We ran PBEsol (partly with r2SCAN force constants) + T-matrix and Boltzmann transport on the point defect O_{i} in 4H-silicon carbide (P6_3mc) (4H host, orientation-averaged, defect in the -2 charge state, scattering by free electrons and holes omitted) (remark: the same calculation in r2SCAN missed its lab check on dopants that give free carriers; the defect's scattering is probably a little low) and found that its phonon thermal conductivity at 300 K and a defect density of 1 × 10¹⁷ cm⁻³ is 425 W/m-K, its lattice thermal conductivity κL (300 K, 1e18 defects/cm³) is 421 W/m-K, its κL at 300 K with 1 × 10¹⁹ defects/cm³ is 388 W/m-K, its 300 K lattice thermal conductivity at a defect density of 1E20 cm-3 is 255 W/m-K and its phonon thermal conductivity at 300 K and a defect density of 1 × 10²¹ cm⁻³ is 105 W/m-K.